First-principles data

When migration of the Sn interstitial in NiSi2 (Fm-3m) is calculated with r2SCAN, the Bader charge of Sn (at the transition state) is 0.43 e, the magnetic moment of Sn (at the transition state) is 0 μB, the relaxation volume (at the transition state) is 38.0 Å³, the shortest Sn-Ni distance (at the transition state) is 2.34 Å and the shortest Sn-Si distance (at the transition state) is 2.50 Å.
When interstitially incorporated Sn in amorphous Ni50Ta50 (geometry-optimized from the largest cavities, site average) is calculated with r2SCAN (remark: a learned potential made the glass), the Bader charge of Sn (at the easiest hop's saddle) is -0.09 e, the Bader volume of Sn (at the easiest hop's saddle) is 19.1 Å³, the magnetic moment of Sn (at the easiest hop's saddle) is 0 μB and the distance from Sn to its nearest atom (at the easiest hop's saddle) is 2.42 Å.